{"formula": "trigonal Hf6NiSb2", "sg": "P31m", "case": "Cd substituting for Sb (CdSb), 1 out of 6", "xc": "PBE", "density of states within about 0.4 eV of the Fermi level [states/eV per atom]": 0.735}
{"formula": "orthorhombic IrCu2Al3", "sg": "Cmmm", "xc": "PBEsol", "density of states within about 0.4 eV of the Fermi level [states/eV per atom]": 0.251}
{"formula": "Ti2CGe MAX phase", "sg": "P63/mmc", "case": "Si substituting for C (SiC), with 25% silicon", "xc": "AM05", "density of states within about 0.4 eV of the Fermi level [states/eV per atom]": 0.538}
{"formula": "cubic BaPbNb2O6", "sg": "Fm-3m", "case": "neutral Ba self-interstitial (Ba_i), calculated in a cell of 30 atoms", "xc": "PBEsol", "density of states within about 0.4 eV of the Fermi level [states/eV per atom]": 0.333}
{"formula": "trigonal TaNbCN", "sg": "P3m1", "case": "H substituting for N (HN), with 25% hydrogen", "xc": "PBEsol", "density of states within about 0.4 eV of the Fermi level [states/eV per atom]": 0.444}
{"formula": "trigonal InAlNSb", "sg": "P3m1", "xc": "PBEsol", "density of states within about 0.4 eV of the Fermi level [states/eV per atom]": 0.234}
{"formula": "trigonal Si5C", "sg": "P3m1", "xc": "PBEsol", "density of states within about 0.4 eV of the Fermi level [states/eV per atom]": 0.113}
{"formula": "orthorhombic Ta3CN2", "sg": "Pmm2", "case": "neutral C-on-N antisite defect (CN) (site 3 of 3), calculated in a cell of 24 atoms", "xc": "PBEsol", "density of states within about 0.4 eV of the Fermi level [states/eV per atom]": 0.274}
{"formula": "rhombohedral MgY2", "sg": "R32", "case": "neutral Y vacancy (VY) (next to 6 Mg and 6 Y), calculated in a cell of 24 atoms", "xc": "LDA", "density of states within about 0.4 eV of the Fermi level [states/eV per atom]": 1.284}
{"formula": "Heusler Ni2MnSn", "sg": "Fm-3m", "xc": "PBEsol", "density of states within about 0.4 eV of the Fermi level [states/eV per atom]": 0.652, "spin polarisation near the Fermi level [%]": -26.17, "largest spin moment on one atom [μB]": 3.464}
{"formula": "MoN", "sg": "P63/mmc", "case": "O substituting for N, 1 in 16", "xc": "PBEsol", "density of states within about 0.4 eV of the Fermi level [states/eV per atom]": 0.444}
{"formula": "cubic Laves phase HfMo2", "xc": "PBEsol", "density of states within about 0.4 eV of the Fermi level [states/eV per atom]": 0.585}
{"formula": "monoclinic Ta3Hf2MnSb2", "sg": "Pm", "xc": "PBE", "density of states within about 0.4 eV of the Fermi level [states/eV per atom]": 0.748, "spin polarisation near the Fermi level [%]": -9.52, "largest spin moment on one atom [μB]": 1.999, "energy of mixing from Ta3Mn3Sb2 and Ta3Hf3Sb2 in the Pmm2 structure [meV/atom]": -26.15}
{"formula": "tetragonal ordered Hf0.5Ti0.5N", "sg": "P4/nmm", "xc": "PBEsol", "density of states within about 0.4 eV of the Fermi level [states/eV per atom]": 0.374}
{"formula": "pyrite-type platinum diantimonide", "case": "neutral N interstitial (N_i), calculated in a cell of 24 atoms", "xc": "r2SCAN", "density of states within about 0.4 eV of the Fermi level [states/eV per atom]": 0.225}
{"formula": "ZrTe2", "sg": "P-3m1", "case": "neutral O interstitial, 27-atom cell", "xc": "PBE+D3(BJ)", "density of states within about 0.4 eV of the Fermi level [states/eV per atom]": 0.331}
{"formula": "orthorhombic FeCo2B", "sg": "Pnma", "case": "Mn substituting for Fe (MnFe), with 25% manganese", "xc": "WC", "density of states within about 0.4 eV of the Fermi level [states/eV per atom]": 0.942, "spin polarisation near the Fermi level [%]": -40.93, "net spin moment of the cell [μB]": 18.12, "largest spin moment on one atom [μB]": 2.578}
{"formula": "rhombohedral ZrTaC2", "sg": "R-3m", "case": "neutral Ta vacancy (VTa), calculated in a cell of 28 atoms", "xc": "LDA", "density of states within about 0.4 eV of the Fermi level [states/eV per atom]": 0.260}
{"formula": "orthorhombic Ti2HfCN2", "sg": "Immm", "case": "Bi substituting for Ti (BiTi), 10% Bi-doped, at a (100) biaxial strain of -0.8% (ordered structure's axes)", "xc": "PBEsol", "density of states within about 0.4 eV of the Fermi level [states/eV per atom]": 0.301}
{"formula": "tetragonal Nb2Cr2CN", "sg": "P4mm", "xc": "WC", "density of states within about 0.4 eV of the Fermi level [states/eV per atom]": 0.447}
{"formula": "hexagonal NbMoTe4", "sg": "P-6m2", "xc": "r2SCAN+SOC", "density of states within about 0.4 eV of the Fermi level [states/eV per atom]": 0.442}
{"formula": "indium antimonide-IV", "sg": "Cmcm", "case": "neutral In vacancy (VIn) (site 1 of 2), calculated in a cell of 24 atoms", "xc": "BLYP", "density of states within about 0.4 eV of the Fermi level [states/eV per atom]": 0.402}
{"formula": "monoclinic ordered PtS0.5Se1.5", "sg": "Pm", "case": "Rh substituting for Pt (RhPt) (next to 2 S and 4 Se), 1 out of 8", "xc": "rev-vdW-DF2", "density of states within about 0.4 eV of the Fermi level [states/eV per atom]": 0.215}
{"formula": "trigonal VSSe", "sg": "P3m1", "xc": "PBE+D3(BJ)", "density of states within about 0.4 eV of the Fermi level [states/eV per atom]": 0.504, "spin polarisation near the Fermi level [%]": -14.80, "largest spin moment on one atom [μB]": 0.775}
{"formula": "tetragonal WGeSi", "sg": "I4mm", "case": "vanadium substituting for W, 1 out of 9", "xc": "PBE", "density of states within about 0.4 eV of the Fermi level [states/eV per atom]": 0.243}
{"formula": "B27 titanium monosilicide", "case": "neutral O interstitial (O_i), calculated in a cell of 32 atoms", "xc": "r2SCAN", "density of states within about 0.4 eV of the Fermi level [states/eV per atom]": 0.426}
{"formula": "hexagonal PtAs", "sg": "P63/mmc", "case": "Ge substituting for As (GeAs), with 25% germanium", "xc": "PBEsol", "density of states within about 0.4 eV of the Fermi level [states/eV per atom]": 0.438}
{"formula": "hexagonal TiMoN2", "sg": "P-6", "xc": "PBEsol", "density of states within about 0.4 eV of the Fermi level [states/eV per atom]": 0.295}
{"formula": "hexagonal cobalt(II) telluride", "sg": "P63/mmc", "case": "Fe substituting for Co (FeCo), with 25% iron", "xc": "PBEsol", "remark": "doubtful: the average over energy may be far from the value at the Fermi level itself, and can even change the other way", "density of states within about 0.4 eV of the Fermi level [states/eV per atom]": 0.901}
{"formula": "Sn3Si5", "sg": "P1", "case": "neutral Si-on-Sn antisite (next to 2 Si and 2 Sn), 32-atom cell", "xc": "PBE", "density of states within about 0.4 eV of the Fermi level [states/eV per atom]": 0.139}
{"formula": "orthorhombic TiWAl4", "sg": "Amm2", "case": "neutral Ti vacancy (VTi), calculated in a cell of 36 atoms", "xc": "PBE", "density of states within about 0.4 eV of the Fermi level [states/eV per atom]": 0.557}
{"formula": "rock-salt scandium nitride", "case": "Sn substituting for Sc (SnSc), 1 out of 16", "xc": "PBEsol", "density of states within about 0.4 eV of the Fermi level [states/eV per atom]": 0.074}